First-principles data

Formula & Case & Theory & Remark & Result \\
\hline
amorphous HfO2 with 6.7 OH per nm² & reaction O-H* + HfCl4 → O-HfCl3* + HCl at a full inhibitor layer of butanoic acid (bound by nPrCOOH + OH* → C4H7O2* + H2O; 5.0 per nm²), 1.19 nm² cell, gas at 10 Pa & transition-state theory on ωB97M-V//r²SCAN+rVV10 & not checked against measurements; a lower path may exist; from a constrained structure, not a true saddle; one patch of a glass that a learned potential made; with estimated vibrations & log10 of the rate constant from the adsorbed state in s⁻¹ at 250 °C -17.0 \\
(101) surface of α-cristobalite SiO2 with 4.9 Si–H bonds per nm² & reaction Si-H* + Hf(MeCp)2Me(OMe) → Si-Hf(MeCp)2(OMe)* + CH4 (Hf(MeCp)2Me(OMe) = methoxo(methyl)bis(methylcyclopentadienyl)hafnium), 1.63 nm² periodic slab model & ωB97M-V//r²SCAN+rVV10 & not checked against measurements & ΔE_rxn (separated reactants → adsorbed products) -1.10 eV; ΔEr for non-interacting reactants going to non-interacting products -0.91 eV; energy required to desorb the gaseous product 0.19 eV \\
bare (110) face of tungsten & reaction SiMe2(tBu)(NMe2) → SiMe2(tBu)* + NMe2* (SiMe2(tBu)(NMe2) = (tert-butyl)(dimethylamino)dimethylsilane), A = 1.13 nm², P = 10 Pa & transition-state theory on rev-vdW-DF2//r²SCAN+rVV10 & this method missed its lab check on sticking probabilities; crowded by its periodic images; with estimated vibrations & log10 of the net turnover frequency in s⁻¹ at 150 °C, neglecting competing reactions -1.7; log10 of the net turnover frequency in s⁻¹ at 250 °C, neglecting competing reactions -2.0; log10 of the net turnover frequency in s⁻¹ at 350 °C, neglecting competing reactions -2.2; log10 of the net turnover frequency in s⁻¹ at 450 °C, neglecting competing reactions -2.6 \\
bare Ru(0001) & reaction Ru(EtCp)2 → C14H17Ru* + H* (by C-H scission; Ru(EtCp)2 = bis(ethylcyclopentadienyl)ruthenium) at a full inhibitor layer of butyltrihydroxysilane (bound by Si(nBu)(OH)3 → SiC4H11O3* + ½ H2; 5.1 per nm²), 1.57 nm² cell & r²SCAN+rVV10 & not checked against measurements; from a constrained structure, not a true saddle & ETS relative to the separated reactants 4.30 eV; surface reaction barrier starting from the adsorbed state 5.00 eV; change in transition-state energy due to the inhibitor (inhibited − uninhibited, most favorable site on each) 6.59 eV \\
bare (111) face of copper & reaction Hf(NMe2)4 → Hf(NMe2)3* + NMe2* (Hf(NMe2)4 = tetrakis(dimethylamido)hafnium) at a full inhibitor layer of butanoic acid (bound by nPrCOOH → C4H7O2* + ½ H2; 6.1 per nm²), less one molecule per cell,, A = 1.48 nm², P = 10 Pa & transition-state theory on rev-vdW-DF2//r²SCAN+rVV10 & not checked against measurements; a higher saddle may lie on the way; a surface atom is drawn up, over an unknown barrier; an unconfirmed saddle; the inhibitors move aside, over an unknown barrier; with estimated vibrations & log10 of the rate constant from the adsorbed state in s⁻¹ at 250 °C -19.8 \\
pristine (100) surface of TiN & reaction [C4H7O]* + Mo(CO)6 → [C4H7O]Mo(CO)5* + CO at a full inhibitor layer of butanal (bound by butanal → C4H7O* + ½ H2; 5.6 per nm²), less one molecule per cell,, 1.78 nm² periodic slab model & optB88-vdW//r²SCAN+rVV10 & not checked against measurements & ΔE_rxn (separated reactants → adsorbed products) 1.22 eV; ΔEr for non-interacting reactants going to non-interacting products 1.28 eV \\